{"compound": "3C-carborundum", "system": "hydrogen dopant on a carbon site, 1E20 defects/cm3 of charge +1, H shifted off its lattice site (interstitial-like, adjacent vacancy), phonon scattering by carriers not included", "method": "HSE06 (partly with r2SCAN force constants) + T-matrix and Boltzmann transport", "remark": "the same calculation in r2SCAN missed its lab check on dopants that give free carriers; from a small supercell, whose images affect the defect strongly", "mean phonon-defect scattering rate τ⁻¹ at 2 THz from the mass perturbation VM alone [ns⁻¹]": 0.0096, "mean phonon-defect scattering rate τ⁻¹ at 3 THz from the mass perturbation VM alone [ns⁻¹]": 0.049, "mean phonon-defect scattering rate τ⁻¹ at 4 THz from the mass perturbation VM alone [ns⁻¹]": 0.15, "mean phonon-defect scattering rate τ⁻¹ at 6 THz from the mass perturbation VM alone [ns⁻¹]": 0.78, "mean phonon-defect scattering rate τ⁻¹ at 8 THz from the mass perturbation VM alone [ns⁻¹]": 2.9, "mean phonon-defect scattering rate τ⁻¹ at 12 THz from the mass perturbation VM alone [ns⁻¹]": 6.4}
{"compound": "porous organosilicate glass (SiCOH) with a CH3:Si ratio of 2:3 (Si₂₇C₁₈O₄₅H₅₄ model)", "system": "reaction Si-CH3 + H2O → Si-OH + CH4 of one molecule with one Si-CH3 bond, one bond chosen as representative, 1.84 Å long, coordination 3 O + 1 C at the attacked Si and 3 H + 1 Si at the leaving C, angles to the bond at that C 111°, 111°, 112°", "method": "rev-vdW-DF2 on r2SCAN+rVV10 geometries", "remark": "not checked against measurements; the glass is a bond-switching model", "relative energy ΔE of the reactant complex (free gas + empty glass = 0) [eV]": -0.10}
{"compound": "gas-phase ion-pair dissociation e⁻ + AsOBr₂ → AsOBr⁺ + Br⁻ + e⁻", "method": "CCSD(T)//ωB97X-D3(BJ)", "remark": "not checked against measurements", "thermochemical threshold at 0 K [eV]": 8.00}
{"compound": "SiCl₂SiCl₃/CoSi₂(111) (Si-terminated)", "method": "RPBE//rev-vdW-DF2", "remark": "the same calculation in rev-vdW-DF2 missed its lab check", "formation energy taking HCl(g), SiH₄(g) and H₂(g) as reference states [eV]": -3.37}
{"compound": "indium gallium zinc oxide", "space_group": "P2/m", "system": "zinc antisite on the gallium site complexed with interstitial hydrogen, Ga and Zn ordered in rows, charge 0, Cs symmetry, local vibrational mode: the 3rd highest of 3, a bend or wag of H across its bond to O", "method": "r2SCAN meta-GGA", "harmonic isotopic shift on replacing ¹⁶O with ¹⁸O at a site 0.97 Å from the defect's H [cm^-1]": -1.8}
{"compound": "tetragonal SrTiO3", "space_group": "I4/mcm", "system": "vacancy of Ti, charge -1, spin 1/2, about C1 symmetry, nucleus: Sr with 12 O at 2.50 to 2.94 Å, 2.5 Å from the atom with the most spin", "method": "r2SCAN on HSE06 geometries", "remark": "this charge is never the stable one; the state is in doubt; some of the distortion may be the host's own", "Voronoi spin population of the atom [electrons]": 0.000}
{"compound": "OH- and NH-terminated β-Si₃N₄(0001) (6.0 OH/nm², 6.0 NH/nm²)", "system": "reaction O-H* + Ru(dmpd)2 → O-Ru(dmpd)* + Hdmpd (Ru(dmpd)2 = bis(2,4-dimethylpentadienyl)ruthenium), surface cell area 1.50 nm², p = 10 Pa", "method": "transition-state theory on optB88-vdW//r2SCAN+rVV10", "remark": "not checked against measurements; the slab has a lower form", "Arrhenius activation energy of the gaseous product's desorption step, 250 °C [eV]": 1.22, "log10[k_des(product) (s⁻¹)] at 250 °C": 8.6}
{"compound": "clean tungsten (110) surface", "system": "reaction HfCp(NMe2)3 → C11H22HfN3* + H* (by C-H scission; HfCp(NMe2)3 = (cyclopentadienyl)tris(dimethylamido)hafnium) at a full inhibitor layer of benzenethiol (bound by PhSH → C6H5* + S* + ½ H2; 2.0 per nm²), less one molecule per cell,, surface cell area 1.48 nm², p = 10 Pa", "method": "transition-state theory on r2SCAN+rVV10", "remark": "not checked against measurements; assumes that the H is carried off; with estimated vibrations", "lg(r_net / s⁻¹) per site, competing pathways excluded, T = 150 °C": 3.8, "lg(r_net / s⁻¹) per site, competing pathways excluded, T = 250 °C": 3.6, "lg(r_net / s⁻¹) per site, competing pathways excluded, T = 350 °C": 2.1}
{"compound": "Cu monomer on a monolayer of Ru strained pseudomorphically to Rh(111)", "method": "transition-state theory on RPBE with PBEsol's prefactor", "remark": "not checked against measurements; the added element's arrangement is assumed; only a scale, as the barrier is under 3 kT", "hopping rate per path in the easiest direction at 250 °C [s⁻¹]": 2.4e+11, "hopping rate per path in the easiest direction at 400 °C [s⁻¹]": 3.8e+11}
{"compound": "gaseous AlCl3(OH2)", "system": "name: aquatrichloroaluminium", "method": "PBE0-D3(BJ)//ωB97X-D3(BJ)", "remark": "not checked against measurements", "vertical ionization potential [eV]": 10.70, "adiabatic ionisation energy [eV]": 10.20, "EA_v [eV]": 0.30, "EA (adiabatic, anion made up of loosely associated fragments) [eV]": 0.85, "vertical photodetachment energy of the anion (loosely associated fragments) [eV]": 5.93}
{"compound": "sinoite (disilicon dinitride oxide)", "system": "boron dopant on a silicon site, charge-state-specific ground-state geometry", "method": "DD-r2SCAN", "remark": "not checked against measurements", "relaxation volume for q = +1, EF at the VBM [Å^3]": -10.4, "ΔV_rel (q = +1, EF = EC) [Å^3]": -0.2}
{"compound": "monoclinic HfO2", "space_group": "P21/c", "system": "Mo on Hf's site, charge 0, spin 1, about C1 symmetry, nucleus: Hf with 7 O at 2.04 to 2.25 Å, 3.41 Å from the atom with the most spin", "method": "DD-PBE0 on HSE06 geometries", "Voronoi spin population of the atom [electrons]": 0.004}